Calculated properties

rev-vdW-DF2 run on SiH2(NMe2)2 adsorbed on bare Rh(111), coverage 1.01 per nm², reacted: split into SiC4H12N2 (on Rh) and 2 × H (on Rh), 2 Si-H bonds opened (remark: the same calculation in r2SCAN+rVV10 missed its lab check; other products may be lower) finished: reactive adsorption energy from the gas (negative if exothermic) = -3.90 eV
r2SCAN+rVV10 run on OH adsorbed on bare θ-TaN(0001), ending in Ta, coverage 1.12 per nm², reacted: split into O (on Ta) and H (on Ta), 1 O-H bond opened (remark: this method missed its lab check; the surface is metastable, as it has a lower form; other products may be lower) finished: reactive adsorption energy from the gas (negative if exothermic) = -7.56 eV
rev-vdW-DF2 run on SiH2(NHtBu)2 adsorbed on bare CoSi2(111), ending in a Si-Co-Si trilayer, coverage 0.91 per nm², reacted: split into SiC8H21N2 (on Co and Si) and H (on Co and Si), 1 Si-H bond opened (remark: not checked against measurements; other products may be lower) finished: reactive adsorption energy from the gas (negative if exothermic) = -2.41 eV
rev-vdW-DF2//r2SCAN+rVV10 run on HF adsorption on fluorinated monoclinic HfO2(001), bridging F coverage 7.6 nm⁻², coverage 0.95 per nm², reacted: split into F (on Hf) and H (on O), 1 F-H bond opened (remark: not checked against measurements; one of several forms of this termination; the surface is metastable, as it has a lower form) finished: reactive adsorption energy from the gas (negative if exothermic) = -1.43 eV
r2SCAN+rVV10 run on ZnEt2 adsorbed on Ru(0001), with a quarter layer of O in hcp hollows (2×2), coverage 0.57 per nm², reacted: split into ZnC2H5 (on Ru) and C2H5 (on Ru), 1 Zn-C bond opened (remark: not checked against measurements; other products may be lower) finished: reactive adsorption energy from the gas (negative if exothermic) = -2.17 eV
HSE06-D3//r2SCAN+rVV10 run on Hf(OMe)4 adsorbed on amorphous SiO2 with 4.1 F per nm², coverage 0.69 per nm², reacted: split into HfC3H9O3 (on O) and CH3O (on Si), 1 Hf-O bond opened (remark: not checked against measurements; one small patch, and a learned potential made the glass; counts from the monomer, though the vapour can be largely dimers; the surface is metastable, as it has a lower form; other products may be lower) finished: reactive adsorption energy from the gas (negative if exothermic) = -1.55 eV
vdW-DF2 run on Ga(iPr)3 adsorbed on bare Cu(111), coverage 0.67 per nm², reacted: split into GaC6H14 (on Cu) and C3H7 (on Cu), 1 Ga-C bond opened (remark: the same calculation in r2SCAN+rVV10 missed its lab check; other products may be lower) finished: reactive adsorption energy from the gas (negative if exothermic) = -0.72 eV
r2SCAN+rVV10 run on HF adsorbed on fluorinated bixbyite Y2O3(111), with 9.3 F per nm², coverage 0.52 per nm², reacted: split into F (on Y) and H (on O), 1 F-H bond opened (remark: not checked against measurements; one of several forms of this termination; other products may be lower) finished: reactive adsorption energy from the gas (negative if exothermic) = -1.63 eV
ωB97M-V//r2SCAN+rVV10 run on butanal adsorbed on Si(100)-(2×1), with one H on each dimer atom, coverage 0.85 per nm², reacted: C4H9O (with H from the surface, on Si) (remark: not checked against measurements; other products may be lower) finished: reactive adsorption energy from the gas (negative if exothermic) = -1.95 eV
vdW-DF2 run on ZnEt2 adsorbed on bare TiN(111), ending in Ti, coverage 0.68 per nm², reacted: split into ZnC2H5 (on Ti), C2H2 (on Ti) and 3 × H (on Ti), 1 Zn-C and 3 C-H bonds opened (remark: the same calculation in r2SCAN+rVV10 missed its lab check; other products may be lower) finished: reactive adsorption energy from the gas (negative if exothermic) = -5.64 eV
HSE06-D3//r2SCAN+rVV10 run on Hf(NMe2)4 adsorbed on hydroxylated anatase TiO2(001), with 4.7 terminal OH per nm², coverage 0.78 per nm², reacted: HfC8H25N4 (with H from the surface, on O and Ti) (remark: not checked against measurements; the real surface's reconstruction is left out; other products may be lower) finished: reactive adsorption energy from the gas (negative if exothermic) = -2.62 eV
rev-vdW-DF2//r2SCAN+rVV10 run on H2S adsorbate on a fluorinated wz-ZnO(0001) slab with 5.6 bridging F per nm², coverage 0.92 per nm², reacted: split into SH (on Zn) and H (on F), 1 S-H bond opened (remark: not checked against measurements; the slab has an unscreened polarization field; other products may be lower) finished: reactive adsorption energy from the gas (negative if exothermic) = -0.94 eV
rev-vdW-DF2//r2SCAN+rVV10 run on RuO4/H:4H-SiC(0001), with each top-layer Si bonded to a single H, coverage 1.02 per nm², reacted: split into RuO (on C and Si) and 3 × OH (with H from the surface, on Si), 3 Ru-O bonds opened (remark: not checked against measurements; other products may be lower) finished: reactive adsorption energy from the gas (negative if exothermic) = -3.67 eV
vdW-DF2 run on CF3COOH adsorbed on the Ir(111)(2×2)-O surface with O in fcc hollows at 1/4 ML, coverage 0.98 per nm², reacted: split into C2O2F3 (on Ir) and H (on O), 1 O-H bond opened (remark: not checked against measurements; other products may be lower) finished: reactive adsorption energy from the gas (negative if exothermic) = -0.77 eV
r2SCAN+rVV10 run on ZnEt2 adsorbed on bare Mo(110), coverage 0.89 per nm², reacted: split into ZnC2H5 (on Mo) and C2H5 (on Mo), 1 Zn-C bond opened (remark: this method missed its lab check; other products may be lower) finished: reactive adsorption energy from the gas (negative if exothermic) = -2.92 eV
rev-vdW-DF2 run on O3 adsorbed on bare TiSi2(001), Strukturbericht type C54, coverage 0.64 per nm², reacted: split into 3 × O (on Si and Ti), 2 O-O bonds opened (remark: not checked against measurements; may include a relaxation of the slab itself; the thin slab distorts; the surface is metastable, as it has a lower form) finished: reactive adsorption energy from the gas (negative if exothermic) = -13.61 eV